Crystal & Space group & Functional & Result \\
\hline
C$_{12}$H$_{8}$FeN$_{10}$ & No. 12 & r2SCAN+rVV10 & convex hull distance ΔE$_{hull}$ 322 meV atom⁻¹; cohesive energy (E$_{coh}$) 5.13 eV per atom; mass density 1.68 g/cm^3 \\
Ag$_{3}$GaP$_{2}$O$_{8}$ & No. 12 & HSE & calculated electronic band gap 3.17 eV \\
Mn$_{3}$NiO$_{8}$ & No. 166 & r2SCAN+U+rVV10 & B/G 1.51; longitudinal wave velocity 5.66 km s⁻¹; shear wave velocity 3.35 km s⁻¹; mean sound velocity v$_{m}$ 3.71 km s⁻¹; θ$_{Debye}$ 508 K; κ$_{min}$ 1.5 W m⁻¹ K⁻¹ \\
CuP4Se3I & Cmce & r2SCAN+rVV10 & calculated minimum direct band gap with spin-orbit coupling 1.10 eV \\
CdYCsBr$_{6}$ & No. 149 & r2SCAN+rVV10 & convex hull distance ΔE$_{hull}$ 46 meV atom⁻¹; cohesive energy (E$_{coh}$) 3.45 eV per atom; mass density 3.80 g/cm^3 \\
alpha-ZrNI & No. 59 & HSE & calculated minimum direct band gap 2.19 eV; calculated electronic band gap E$_{g}$ with SOC included 2.02 eV; calculated minimum direct band gap with spin-orbit coupling 2.02 eV \\
C$_{24}$H$_{34}$CoN$_{2}$O$_{10}$ & No. 2 & r2SCAN+rVV10 & compression modulus 18 GPa \\
Mn$_{2}$Zr$_{2}$C$_{3}$ & No. 12 & r2SCAN+SOC & MAE per unit volume 0.36 MJ/m³; magnetocrystalline energy 0.097 meV per magnetic atom \\
alpha-YSF & P4/nmm & r²SCAN & shortest Y–F distance 2.44 Å; shortest Y–S distance 2.81 Å \\
Ni$_{9}$Zn$_{2}$O$_{13}$ & No. 12 & r2SCAN+U & logarithmic derivative of the magnetic moment with respect to volume 0.29; bulk modulus −V(∂P/∂V) 192 GPa \\
PrMn4Al8 & I4/mmm & r²SCAN & DOS at E$_{F}$ 0.33 per eV per atom \\
TaRbSiS$_{5}$ & No. 2 & r2SCAN+rVV10 & single-crystal elastic constant C11 93.7 GPa; single-crystal elastic constant C12 5.3 GPa; single-crystal elastic constant C13 15.8 GPa; single-crystal elastic constant C22 32.3 GPa; single-crystal elastic constant C23 21.1 GPa; single-crystal elastic constant C33 60.7 GPa \\